DFT results

BaBi2F12 (P-1) was studied in r2SCAN+D3(BJ), where its a-axis length equals 4.994 Å, its length of lattice vector b equals 5.006 Å, its length of lattice vector c equals 9.065 Å, its ρ equals 5.923 g/cm3, its mean nearest-neighbour distance equals 2.054 Å and its average layer-to-layer distance equals 8.852 Å.
Within r2SCAN, a neutral missing Y atom in Mg3YPd4 (P4/mmm, #123) (32 atoms per supercell, pure elements as reference) is found to have an E_form of 3.0 eV.
Within r2SCAN, a neutral B-on-Cl antisite (4-fold site) in Sc4BBrCl4 (C2/m, #12) (30 atoms per supercell, pure elements as reference) is found to have an E_form of 5.2 eV.
A neutral Ni-on-Pt antisite (site 3 of 3) in Sr2Pt4NiGe3 (P-4m2, #115) (30 atoms per supercell, pure elements as reference) was studied in PBEsol, where its E_form equals 0.8 eV.
Within LDA, a Pb atom occupying a Sn lattice site in TiCoSn (Pnma, #62) (1 of 8 replaced) is found to have a density of states within about 0.4 eV of the Fermi energy of 0.601 states/eV per atom.
a TiSnSb(010) slab (Fddd, #70) (t_film = 12.1 Å) was studied in r2SCAN+D3(BJ)-ATM, where its electron work function equals 4.1 eV.
A neutral Mg-on-Pt antisite in Mg2Pt6B (Fm-3m) (36-atom cell) was studied in PBEsol, where its density of states within about 0.4 eV of the Fermi energy equals 0.335 states/eV per atom.
Within LDA, Ta3Nb5N8 (P-6m2) is found to have a density of states within about 0.4 eV of the Fermi energy of 0.208 states/eV per atom.
Au substituting for Ti in α-Ti (P63/mmc) (1 in 36) was studied in PBEsol, where its density of states within about 0.4 eV of the Fermi energy equals 1.290 states/eV per atom.
ordered Rb0.5Li0.5Cl (P4/nmm, #129) was studied in WC (remark: doubtful: it includes the strain energy of another functional's geometry), where its heat of formation equals -1.9 eV atom⁻¹.
A neutral S-on-Se antisite (site 7 of 7) in ordered VPtS0.5Se3.5 (Pm, #6) (24 atoms per supercell, pure elements as reference) was studied in r2SCAN (remark: doubtful: it includes the strain energy of another functional's geometry), where its E_form equals -0.1 eV.
Within MS0, titanite-type CaGe2O5 (C2/c, #15) is found to have a calculated largest eigenvalue gap in the neighborhood of the Fermi level of 3.263 eV and a calculated gap between the highest occupied and lowest unoccupied levels of 3.263 eV.